Relaxed structures from a DFT study of Mg on Ga's site next to Mn on Ga's site in GaN (P63mc)

They can include metastable forms, forms that only their symmetry keeps from distorting, and reference structures, such as a clean host or a free molecule. Many lattices were held, and may come from another functional. Learned potentials proposed many of the starting structures, and made any amorphous part.

A supercell with the defect (34 Ga, 1 Mg, 1 Mn and 36 N atoms, charge -1, net moment 4 μB), relaxed in r2SCAN:
72
Lattice="-7.9599 2.7574 5.1846 7.9599 -2.7574 5.1846 4.7759 8.2721 5.1846" pbc="T T T"
N 0.01 1.844 1.945
Ga -1.591 0.93 2.594
Ga 1.599 0.94 2.603
N 6.377 -1.828 4.542
N 4.775 0.924 4.545
N -1.588 0.995 4.511
N -3.194 3.691 4.549
N 0.014 3.68 4.543
N 3.182 3.68 4.543
N 1.601 0.92 4.553
Ga 4.794 -0.916 5.187
Ga -3.168 1.837 5.173
Ga -0.01 1.835 5.175
Ga 3.184 1.842 5.188
Ga 6.369 1.839 5.183
Ga -1.584 4.578 5.185
Ga 1.591 4.599 5.183
Ga 4.764 4.595 5.205
Ga 3.17 7.361 5.172
N 4.767 -0.906 7.133
N -3.174 1.841 7.133
N 0.003 1.838 7.134
N 3.174 1.828 7.14
N 6.371 1.83 7.137
N -4.767 4.611 7.142
N -1.591 4.594 7.141
N 1.585 4.587 7.129
N 7.951 4.598 7.136
N -0.019 7.356 7.131
N 3.142 7.377 7.106
N 4.753 4.544 7.157
N 6.403 7.395 7.159
Ga -1.586 0.9 7.766
Ga 1.586 0.911 7.772
Ga 4.773 0.923 7.782
Ga 7.964 0.919 7.777
Ga -3.183 3.674 7.776
Ga 0 3.672 7.778
Ga 3.165 3.665 7.787
Ga 6.366 3.672 7.782
Ga 9.565 3.689 7.766
Ga -4.777 6.448 7.772
Ga -1.598 6.436 7.782
Ga 1.58 6.432 7.778
Mn 4.782 6.435 7.786
Ga 7.97 6.437 7.778
Ga 0.002 9.191 7.779
N 1.594 0.915 9.728
N 6.387 3.646 9.731
N -0.008 3.663 9.728
N 3.177 3.676 9.738
N 9.546 3.672 9.726
N -1.616 6.437 9.737
N 1.522 6.396 9.696
N 4.911 6.359 9.668
N 8 6.43 9.728
N -0.004 9.195 9.735
N -3.178 9.189 9.751
Mg 3.201 7.341 10.323
Ga 0.003 1.834 10.368
Ga 3.179 1.842 10.374
Ga 1.578 4.609 10.36
Ga 4.798 4.572 10.36
Ga 7.963 4.591 10.367
Ga 0.003 7.341 10.36
Ga 6.404 7.341 10.362
Ga -1.589 10.111 10.387
N 1.588 4.598 12.319
N 4.777 4.595 12.318
N 6.37 7.347 12.32
N 3.192 7.346 12.37
Ga 4.766 6.439 12.968

A supercell with the defect (34 Ga, 1 Mg, 1 Mn and 36 N atoms, charge -1, net moment 4 μB), relaxed in HSE06:
72
Lattice="-7.9599 2.7574 5.1846 7.9599 -2.7574 5.1846 4.7759 8.2721 5.1846" pbc="T T T"
N 0.011 1.842 1.946
Ga -1.594 0.931 2.593
Ga 1.602 0.94 2.601
N 6.376 -1.828 4.544
N 4.774 0.925 4.545
N -1.587 1.002 4.51
N -3.195 3.693 4.549
N 0.013 3.681 4.543
N 3.182 3.681 4.543
N 1.601 0.922 4.553
Ga 4.793 -0.916 5.186
Ga -3.168 1.838 5.172
Ga -0.01 1.837 5.174
Ga 3.184 1.844 5.187
Ga 6.368 1.838 5.182
Ga -1.585 4.578 5.184
Ga 1.591 4.598 5.182
Ga 4.765 4.594 5.204
Ga 3.169 7.361 5.173
N 4.766 -0.904 7.133
N -3.172 1.841 7.134
N 0.003 1.837 7.135
N 3.175 1.828 7.14
N 6.372 1.828 7.137
N -4.766 4.612 7.142
N -1.591 4.593 7.141
N 1.585 4.586 7.13
N 7.952 4.597 7.137
N -0.021 7.356 7.131
N 3.133 7.381 7.108
N 4.754 4.536 7.158
N 6.411 7.398 7.16
Ga -1.585 0.901 7.767
Ga 1.587 0.911 7.771
Ga 4.773 0.923 7.781
Ga 7.964 0.917 7.776
Ga -3.182 3.674 7.775
Ga 0 3.671 7.777
Ga 3.165 3.663 7.786
Ga 6.368 3.669 7.781
Ga 9.565 3.687 7.767
Ga -4.775 6.448 7.771
Ga -1.597 6.435 7.78
Ga 1.577 6.432 7.777
Mn 4.785 6.434 7.787
Ga 7.974 6.438 7.777
Ga 0.002 9.191 7.776
N 1.594 0.916 9.728
N 6.385 3.646 9.732
N -0.01 3.661 9.729
N 3.176 3.677 9.738
N 9.545 3.671 9.728
N -1.617 6.435 9.736
N 1.516 6.392 9.695
N 4.914 6.358 9.668
N 8 6.431 9.729
N -0.003 9.195 9.734
N -3.176 9.19 9.755
Mg 3.197 7.343 10.326
Ga 0.002 1.832 10.368
Ga 3.179 1.843 10.374
Ga 1.576 4.608 10.358
Ga 4.797 4.571 10.358
Ga 7.962 4.591 10.366
Ga 0.001 7.34 10.359
Ga 6.406 7.344 10.36
Ga -1.586 10.113 10.386
N 1.588 4.596 12.32
N 4.777 4.597 12.318
N 6.37 7.348 12.319
N 3.193 7.346 12.38
Ga 4.768 6.44 12.97

A supercell with the defect (34 Ga, 1 Mg, 1 Mn and 36 N atoms, charge -1, net moment 4 μB), relaxed in PBEsol:
72
Lattice="-7.9599 2.7574 5.1846 7.9599 -2.7574 5.1846 4.7759 8.2721 5.1846" pbc="T T T"
N 0.01 1.846 1.944
Ga -1.586 0.929 2.592
Ga 1.597 0.94 2.605
N 6.378 -1.828 4.542
N 4.775 0.924 4.546
N -1.588 0.999 4.508
N -3.195 3.691 4.55
N 0.014 3.68 4.543
N 3.181 3.681 4.543
N 1.6 0.92 4.554
Ga 4.795 -0.916 5.187
Ga -3.169 1.837 5.173
Ga -0.01 1.836 5.175
Ga 3.184 1.843 5.189
Ga 6.368 1.84 5.184
Ga -1.585 4.577 5.185
Ga 1.591 4.598 5.182
Ga 4.762 4.599 5.207
Ga 3.172 7.359 5.166
N 4.769 -0.909 7.133
N -3.179 1.841 7.133
N 0.001 1.837 7.134
N 3.175 1.829 7.14
N 6.368 1.835 7.137
N -4.769 4.61 7.142
N -1.592 4.594 7.141
N 1.584 4.585 7.128
N 7.949 4.599 7.136
N -0.014 7.356 7.132
N 3.16 7.367 7.102
N 4.746 4.56 7.161
N 6.385 7.393 7.164
Ga -1.588 0.9 7.766
Ga 1.586 0.911 7.773
Ga 4.774 0.922 7.783
Ga 7.962 0.922 7.777
Ga -3.184 3.674 7.776
Ga -0.001 3.671 7.778
Ga 3.165 3.666 7.789
Ga 6.362 3.679 7.783
Ga 9.564 3.689 7.766
Ga -4.776 6.448 7.773
Ga -1.595 6.436 7.784
Ga 1.585 6.427 7.776
Mn 4.778 6.438 7.787
Ga 7.962 6.438 7.779
Ga 0.003 9.191 7.781
N 1.594 0.915 9.729
N 6.388 3.644 9.731
N -0.01 3.663 9.729
N 3.177 3.677 9.739
N 9.545 3.671 9.727
N 4.933 6.347 9.654
N -1.619 6.438 9.739
N 1.518 6.394 9.692
N 8.003 6.43 9.728
N -3.177 9.189 9.746
N -0.005 9.196 9.737
Mg 3.211 7.335 10.317
Ga 0.003 1.834 10.368
Ga 3.178 1.842 10.375
Ga 1.577 4.608 10.36
Ga 4.801 4.569 10.361
Ga 7.962 4.592 10.367
Ga 0.002 7.341 10.36
Ga 6.408 7.34 10.364
Ga -1.594 10.111 10.389
N 1.588 4.598 12.319
N 4.778 4.594 12.319
N 6.372 7.348 12.321
N 3.192 7.346 12.373
Ga 4.768 6.439 12.966

A supercell with the defect (34 Ga, 1 Mg, 1 Mn and 36 N atoms, charge -1, net moment 4 μB), relaxed in RPBE:
72
Lattice="-7.9599 2.7574 5.1846 7.9599 -2.7574 5.1846 4.7759 8.2721 5.1846" pbc="T T T"
N 0.009 1.846 1.945
Ga -1.587 0.926 2.595
Ga 1.597 0.942 2.605
N 6.378 -1.828 4.538
N 4.775 0.924 4.546
N -1.588 0.984 4.513
N 0.013 3.678 4.543
N 3.182 3.681 4.543
N 1.6 0.92 4.555
N -3.195 3.689 4.55
Ga 4.796 -0.916 5.187
Ga -3.168 1.833 5.173
Ga -0.012 1.833 5.175
Ga 3.184 1.843 5.19
Ga 6.369 1.841 5.184
Ga -1.585 4.576 5.186
Ga 1.591 4.598 5.181
Ga 4.763 4.599 5.207
Ga 3.171 7.36 5.164
N 4.77 -0.909 7.134
N -3.178 1.84 7.133
N 0.002 1.837 7.134
N 3.175 1.828 7.141
N 6.368 1.835 7.137
N -4.768 4.61 7.143
N -1.592 4.594 7.142
N 1.584 4.586 7.128
N 7.949 4.599 7.135
N -0.014 7.356 7.133
N 3.155 7.369 7.1
N 4.746 4.557 7.161
N 6.388 7.395 7.164
Ga -1.588 0.898 7.761
Ga 1.586 0.91 7.773
Ga 4.774 0.922 7.783
Ga 7.961 0.922 7.777
Ga -3.184 3.673 7.777
Ga -0.001 3.671 7.778
Ga 3.163 3.666 7.789
Ga 6.362 3.679 7.783
Ga 9.565 3.69 7.761
Ga -4.776 6.448 7.773
Ga -1.595 6.436 7.784
Ga 1.586 6.429 7.778
Mn 4.777 6.439 7.788
Ga 7.963 6.438 7.779
Ga 0.003 9.191 7.781
N 1.594 0.915 9.729
N 6.387 3.645 9.732
N -0.008 3.664 9.729
N 3.177 3.676 9.74
N 9.545 3.671 9.723
N -1.616 6.439 9.739
N 1.531 6.4 9.697
N 4.917 6.356 9.664
N 8.001 6.43 9.729
N -3.178 9.19 9.745
N -0.006 9.196 9.737
Mg 3.213 7.334 10.318
Ga 0.003 1.834 10.367
Ga 3.178 1.841 10.376
Ga 1.579 4.611 10.36
Ga 4.798 4.572 10.361
Ga 7.963 4.592 10.367
Ga 0.006 7.342 10.359
Ga 6.405 7.341 10.364
Ga -1.594 10.111 10.389
N 1.587 4.598 12.319
N 4.778 4.594 12.319
N 6.371 7.348 12.321
N 3.193 7.345 12.358
Ga 4.767 6.439 12.964
